2H-stacked MoS2 (P63/mmc) in which tantalum substitutes for 2% of the molybdenum atoms (impurity density 3.7×10²⁰ cm⁻³), layered bulk, periodic dopants (q = 0), undoped r2SCAN+rVV10 cell, w/o SOC by TASK on r2SCAN+rVV10 geometries (remark: the same calculation in HSE06 missed its lab check) -> hole optical mass in the jellium-doped pure host at equal carrier density 0.753 m₀, unscreened plasma energy of the pristine host with as many holes and a uniform compensating background charge 0.822 eV